Simulation summary

Q: What does r2SCAN meta-GGA give for Ca2Mg3In2 in C2/m?
A: The imaginary part of the interband dielectric function at 0.5 eV is 60, the imaginary part of the interband dielectric function at 0.75 eV is 39, the imaginary part of the interband dielectric function at 1 eV is 37, the imaginary part of the interband dielectric function at 1.25 eV is 32, the imaginary part of the interband dielectric function at 1.5 eV is 25 and the imaginary part of the interband dielectric function at 2 eV is 17.

Task: estimate the r2SCAN meta-GGA result for Ba2IrSi in P-3m1.
Answer: imaginary part of the interband dielectric function at 0.5 eV 4.1, imaginary part of the interband dielectric function at 0.75 eV 0.92, imaginary part of the interband dielectric function at 1 eV 2.8, imaginary part of the interband dielectric function at 1.25 eV 13, imaginary part of the interband dielectric function at 1.5 eV 14 and imaginary part of the interband dielectric function at 2 eV 13

Task: estimate the r2SCAN meta-GGA result for Ca3Ga3Al2 in Cmcm.
Answer: imaginary part of the interband dielectric function at 3 eV 15 and imaginary part of the interband dielectric function at 5 eV 4.9

Q: What does r2SCAN meta-GGA give for Nb3B2 in P4/mbm?
A: The imaginary part of the interband dielectric function at 0.5 eV is 39, the imaginary part of the interband dielectric function at 0.75 eV is 35, the imaginary part of the interband dielectric function at 1 eV is 37, the imaginary part of the interband dielectric function at 1.25 eV is 37, the imaginary part of the interband dielectric function at 1.5 eV is 30 and the imaginary part of the interband dielectric function at 2 eV is 24.

Task: estimate the r2SCAN meta-GGA result for YCoP in I41md.
Answer: imaginary part of the interband dielectric function at 3 eV 4.5 and imaginary part of the interband dielectric function at 5 eV 8.5

Task: estimate the r2SCAN meta-GGA result for HfNi3Pt4 in I4/mmm.
Answer: imaginary part of the interband dielectric function at 0.5 eV 88, imaginary part of the interband dielectric function at 0.75 eV 76, imaginary part of the interband dielectric function at 1 eV 66, imaginary part of the interband dielectric function at 1.25 eV 41, imaginary part of the interband dielectric function at 1.5 eV 30 and imaginary part of the interband dielectric function at 2 eV 21

Task: estimate the r2SCAN meta-GGA result for MnNi6Ge in P4/mmm.
Answer: imaginary part of the interband dielectric function at 0.5 eV 56, imaginary part of the interband dielectric function at 0.75 eV 41, imaginary part of the interband dielectric function at 1 eV 40, imaginary part of the interband dielectric function at 1.25 eV 34, imaginary part of the interband dielectric function at 1.5 eV 32 and imaginary part of the interband dielectric function at 2 eV 29

Task: estimate the r2SCAN meta-GGA result for Ca2Ag3Sn4 in Fmmm.
Answer: imaginary part of the interband dielectric function at 0.5 eV 119, imaginary part of the interband dielectric function at 0.75 eV 67, imaginary part of the interband dielectric function at 1 eV 48, imaginary part of the interband dielectric function at 1.25 eV 38, imaginary part of the interband dielectric function at 1.5 eV 33 and imaginary part of the interband dielectric function at 2 eV 19

Task: estimate the r2SCAN meta-GGA result for Zn2Al in P-3m1.
Answer: imaginary part of the interband dielectric function at 0.5 eV 90, imaginary part of the interband dielectric function at 0.75 eV 173, imaginary part of the interband dielectric function at 1 eV 76, imaginary part of the interband dielectric function at 1.25 eV 41, imaginary part of the interband dielectric function at 1.5 eV 27 and imaginary part of the interband dielectric function at 2 eV 22

Q: What does r2SCAN meta-GGA give for Ca4In2O in I41/amd?
A: The imaginary part of the interband dielectric function at 0.5 eV is 8.3, the imaginary part of the interband dielectric function at 0.75 eV is 12, the imaginary part of the interband dielectric function at 1 eV is 14, the imaginary part of the interband dielectric function at 1.25 eV is 20, the imaginary part of the interband dielectric function at 1.5 eV is 27 and the imaginary part of the interband dielectric function at 2 eV is 19.

Task: estimate the r2SCAN meta-GGA result for Sc4MgZn3 in P4/mmm.
Answer: imaginary part of the interband dielectric function at 3 eV 9.2 and imaginary part of the interband dielectric function at 5 eV 8.2

Q: What does r2SCAN meta-GGA give for BaSrIn2Ge2 in P-3m1?
A: The imaginary part of the interband dielectric function at 0.5 eV is 5.8, the imaginary part of the interband dielectric function at 0.75 eV is 7.6, the imaginary part of the interband dielectric function at 1 eV is 6.2, the imaginary part of the interband dielectric function at 1.25 eV is 6.6, the imaginary part of the interband dielectric function at 1.5 eV is 12 and the imaginary part of the interband dielectric function at 2 eV is 15.

Task: estimate the r2SCAN meta-GGA result for PaTcPO in P4/nmm.
Answer: imaginary part of the interband dielectric function at 3 eV 8.9 and imaginary part of the interband dielectric function at 5 eV 6.9

Q: What does r2SCAN meta-GGA give for PdZnInGa in I4mm?
A: The imaginary part of the interband dielectric function at 0.5 eV is 30, the imaginary part of the interband dielectric function at 0.75 eV is 41, the imaginary part of the interband dielectric function at 1 eV is 62, the imaginary part of the interband dielectric function at 1.25 eV is 39, the imaginary part of the interband dielectric function at 1.5 eV is 22 and the imaginary part of the interband dielectric function at 2 eV is 20.

Task: estimate the r²SCAN+U result for FePdO4 in I41md.
Answer: imaginary part of the interband dielectric function at 0.5 eV 39, imaginary part of the interband dielectric function at 0.75 eV 30, imaginary part of the interband dielectric function at 1 eV 15, imaginary part of the interband dielectric function at 1.25 eV 10, imaginary part of the interband dielectric function at 1.5 eV 7.9 and imaginary part of the interband dielectric function at 2 eV 10

Q: What does r2SCAN meta-GGA give for V3C2P in P63/mmc?
A: The imaginary part of the interband dielectric function at 3 eV is 16 and the imaginary part of the interband dielectric function at 5 eV is 14.

Task: estimate the r2SCAN meta-GGA result for Ta3NbOs2 in Cmmm.
Answer: imaginary part of the interband dielectric function at 3 eV 25 and imaginary part of the interband dielectric function at 5 eV 15

Task: estimate the r2SCAN meta-GGA result for LaRuGa4 in Cmcm.
Answer: imaginary part of the interband dielectric function at 0.5 eV 81, imaginary part of the interband dielectric function at 0.75 eV 62, imaginary part of the interband dielectric function at 1 eV 42, imaginary part of the interband dielectric function at 1.25 eV 32, imaginary part of the interband dielectric function at 1.5 eV 28 and imaginary part of the interband dielectric function at 2 eV 23

Q: What does r2SCAN meta-GGA give for ZrIr6Zn5 in Cmmm?
A: The imaginary part of the interband dielectric function at 0.5 eV is 65, the imaginary part of the interband dielectric function at 0.75 eV is 36, the imaginary part of the interband dielectric function at 1 eV is 20, the imaginary part of the interband dielectric function at 1.25 eV is 14, the imaginary part of the interband dielectric function at 1.5 eV is 13 and the imaginary part of the interband dielectric function at 2 eV is 16.

Task: estimate the r2SCAN meta-GGA result for Zr2Pd2Ag in P4/mbm.
Answer: imaginary part of the interband dielectric function at 0.5 eV 65, imaginary part of the interband dielectric function at 0.75 eV 50, imaginary part of the interband dielectric function at 1 eV 29, imaginary part of the interband dielectric function at 1.25 eV 26, imaginary part of the interband dielectric function at 1.5 eV 18 and imaginary part of the interband dielectric function at 2 eV 16

Task: estimate the r2SCAN meta-GGA result for YPt2ZnGa in I-4m2.
Answer: imaginary part of the interband dielectric function at 0.5 eV 60, imaginary part of the interband dielectric function at 0.75 eV 52, imaginary part of the interband dielectric function at 1 eV 39, imaginary part of the interband dielectric function at 1.25 eV 28, imaginary part of the interband dielectric function at 1.5 eV 17 and imaginary part of the interband dielectric function at 2 eV 11

Q: What does r2SCAN meta-GGA give for La2RuSi3 in Fmmm?
A: The imaginary part of the interband dielectric function at 0.5 eV is 56, the imaginary part of the interband dielectric function at 0.75 eV is 36, the imaginary part of the interband dielectric function at 1 eV is 25, the imaginary part of the interband dielectric function at 1.25 eV is 20, the imaginary part of the interband dielectric function at 1.5 eV is 18 and the imaginary part of the interband dielectric function at 2 eV is 16.

Task: estimate the r2SCAN meta-GGA result for Zr2TiNi4P4 in Pm.
Answer: imaginary part of the interband dielectric function at 0.5 eV 29, imaginary part of the interband dielectric function at 0.75 eV 37, imaginary part of the interband dielectric function at 1 eV 35, imaginary part of the interband dielectric function at 1.25 eV 27, imaginary part of the interband dielectric function at 1.5 eV 26 and imaginary part of the interband dielectric function at 2 eV 20

Q: What does r2SCAN meta-GGA give for PdS (palladium monosulfide) in P42/mmc?
A: The imaginary part of the interband dielectric function at 3 eV is 15 and the imaginary part of the interband dielectric function at 5 eV is 6.5.

Task: estimate the r2SCAN meta-GGA result for Ta2MnCoIr2Zn2 in P-4m2.
Answer: imaginary part of the interband dielectric function at 0.5 eV 32, imaginary part of the interband dielectric function at 0.75 eV 37, imaginary part of the interband dielectric function at 1 eV 28, imaginary part of the interband dielectric function at 1.25 eV 18, imaginary part of the interband dielectric function at 1.5 eV 20 and imaginary part of the interband dielectric function at 2 eV 18

Q: What does r2SCAN meta-GGA give for La2Pt5Cu5 in Pmmm?
A: The imaginary part of the interband dielectric function at 3 eV is 13 and the imaginary part of the interband dielectric function at 5 eV is 6.0.

Task: estimate the r2SCAN meta-GGA result for K2MgNpO6 in Fm-3m.
Answer: imaginary part of the interband dielectric function at 0.5 eV 21, imaginary part of the interband dielectric function at 0.75 eV 7.3, imaginary part of the interband dielectric function at 1 eV 1.5, imaginary part of the interband dielectric function at 1.25 eV 0.71, imaginary part of the interband dielectric function at 1.5 eV 0.02 and imaginary part of the interband dielectric function at 2 eV 1.9

Task: estimate the r2SCAN meta-GGA result for SrAg2InGe in Imm2.
Answer: imaginary part of the interband dielectric function at 3 eV 13 and imaginary part of the interband dielectric function at 5 eV 4.9

Q: What does r2SCAN meta-GGA give for ScZrPdPt in F-43m?
A: The imaginary part of the interband dielectric function at 0.5 eV is 109, the imaginary part of the interband dielectric function at 0.75 eV is 36, the imaginary part of the interband dielectric function at 1 eV is 17, the imaginary part of the interband dielectric function at 1.25 eV is 12, the imaginary part of the interband dielectric function at 1.5 eV is 13 and the imaginary part of the interband dielectric function at 2 eV is 7.7.

Q: What does r²SCAN+rVV10 give for La4IrS3 in Cmmm?
A: The imaginary part of the interband dielectric function at 0.5 eV is 33, the imaginary part of the interband dielectric function at 0.75 eV is 21, the imaginary part of the interband dielectric function at 1 eV is 11, the imaginary part of the interband dielectric function at 1.25 eV is 7.1, the imaginary part of the interband dielectric function at 1.5 eV is 5.4 and the imaginary part of the interband dielectric function at 2 eV is 3.8.

Task: estimate the r2SCAN meta-GGA result for FeRuIrAl in F-43m.
Answer: imaginary part of the interband dielectric function at 3 eV 21 and imaginary part of the interband dielectric function at 5 eV 8.0

Task: estimate the r2SCAN meta-GGA result for ZnInGa in C2/m.
Answer: imaginary part of the interband dielectric function at 0.5 eV 110, imaginary part of the interband dielectric function at 0.75 eV 123, imaginary part of the interband dielectric function at 1 eV 84, imaginary part of the interband dielectric function at 1.25 eV 70, imaginary part of the interband dielectric function at 1.5 eV 57 and imaginary part of the interband dielectric function at 2 eV 30